Simulation summary

* gas-phase reaction Ir(hfac)(chd) + H2 → IrH(chd) + Hhfac, chd: 1,3-cyclohexadiene, hfac: hexafluoroacetylacetonato: transition-state theory on ωB97M(2)//PBE0-D3(BJ) (remark: not checked against measurements; the saddle lies below the separated products; oxidative addition wasn't searched) log10 of the reaction frequency per molecule (s⁻¹) in 100 Pa of co-reactant at 200 °C -10.2, log10 of the reaction frequency per molecule (s⁻¹) in 100 Pa of co-reactant at 300 °C -6.5, log10 of the reaction frequency per molecule (s⁻¹) in 100 Pa of co-reactant at 400 °C -3.9
* wurtzite Al0.67Sc0.33N alloyed with Lu at 16.7% of the cation sites, zero external stress, single Al24Sc16Lu8N48 SQS cell, lowest-lying free (unconstrained) switching path found, 48-f.u. cell: HSE06 on r²SCAN+rVV10 geometries (remark: not checked against measurements) ferroelectric switching barrier 42.1 meV per formula unit
* the reaction Ni(iPr-amd)* → Ni(CH3CH(CH3)NC(CH2)NCH(CH3)CH3)* + H* on Si-terminated NiSi2(111), iPr-amd: N,N'-diisopropylacetamidinate: harmonic transition-state theory on RPBE//rev-vdW-DF2 (remark: the barrier may be too low, as DFT didn't follow the whole path) log10 kf(200 °C) in s⁻¹ -3.6, log10 kf(300 °C) in s⁻¹ -0.7, log10 kf(400 °C) in s⁻¹ 1.2, log10 kb (s⁻¹ per site, unit coverages) at 300 °C 6.9
* single W adatom on W(110) with a 3:1 W:Ni mixed surface layer: r²SCAN+rVV10 (remark: this method missed its lab check on metal adatoms; the added element's arrangement is assumed) adatom binding energy relative to the free atom (negative = bound) -7.152 eV
* silicon (Si) (space group Fd-3m), ordered alloy with carbon at a site fraction x = 1/8 on the silicon sublattice, electrically neutral P-43m cell of Si7C, shear loading along [11-2] on (111), fully relaxed apart from the imposed shear: r²SCAN E_strain at shear strain γ = 21% 123.1 meV atom⁻¹, E_strain at shear strain γ = 24.5% 156.1 meV atom⁻¹, E_strain at shear strain γ = 26.5% 175.2 meV atom⁻¹, E_strain at shear strain γ = 28% 190.2 meV atom⁻¹, E_strain at shear strain γ = 31.5% 223.1 meV atom⁻¹
* MeCHO adsorbed on amorphous Si2N2O with 1.7 NH2, 3.4 OH and 3.4 NH per nm², coverage 0.85 per nm², reacted: C2H6NO (with NH2 from the surface, on Si): HSE06-D3//r²SCAN+rVV10 (remark: not checked against measurements; one small patch, and a learned potential made the glass; the surface is metastable, as it has a lower form; other products may be lower) ΔE_ads, reactive, from the gas phase (exothermic < 0) -1.36 eV
* an isolated pair of neutral C and As atoms, lowest electronic state found: scalar-relativistic r²SCAN energy difference ΔE between the second-lowest and lowest electronic configurations found at a separation of 0.45 Å 0.73 eV, energy difference ΔE between the second-lowest and lowest electronic configurations found at a separation of 0.5 Å 0.53 eV, energy difference ΔE between the second-lowest and lowest electronic configurations found at a separation of 0.6 Å 0.19 eV, energy difference ΔE between the second-lowest and lowest electronic configurations found at a separation of 0.7 Å 0.35 eV
* a-InGaZnO (In:Ga:Zn = 4:2:3), metal with a share of the trapped electrons at an O vacancy (charge 0): HSE06 on r²SCAN geometries (remark: such values missed their lab check, which had only other elements; a learned potential made the glass; some sites may ionize in a larger cell; some sites include a lasting rearrangement of the glass) mean magnitude of the ¹¹⁵In quadrupolar coupling constant C_Q over 21 sites where that atom is In 247 MHz, ¹¹⁵In C_Q magnitude (min. of 21 In sites) 87 MHz, max abs(C_Q) for ¹¹⁵In over 21 sites where that atom is In 478 MHz, 1σ dispersion in the magnitude of C_Q (e²qQ/h) for ¹¹⁵In over 21 indium sites 98 MHz, 3-site mean of the magnitude of C_Q = eQV_zz/h for In-115 bound to 3 O 329 MHz, 11-site mean of the magnitude of C_Q = eQV_zz/h for In-115 bound to 4 O 268 MHz